DFT results

- trigonal Zr3Se2Te4 in P-3m1, Cl dopant on a Se site, 1 of 8 replaced: r²SCAN+D3(BJ) substitution energy -0.4 eV
- hexagonal MgMoN2 in P6_3/mmc, Pd dopant on a Mg site, 1 of 8 replaced: AM05 (remark: doubtful: it includes the strain energy of another functional's geometry) substitution energy 5.0 eV